Computed values

| formula | system | method | remark | Voronoi spin population of the atom [electrons] | N_s↑ − N_s↓ in the atom's PAW sphere [electrons] | p-orbital spin population in the atom's PAW sphere [electrons] | d-projected spin magnetization within the atom's PAW sphere [electrons] |
|---|---|---|---|---|---|---|---|
| Si (silicon) | interstitial silicon neighboring a substitutional germanium impurity, charge -1, spin 1/2, about Cs symmetry, nucleus: Si with 4 Si at 2.35 to 2.37 Å, 5.24 Å from the atom with the most spin, mean of 2 alike | HSE | probably depends on the cell's size; sensitive to the k-mesh | 0.018 | 0.001 | 0.004 | 0.001 |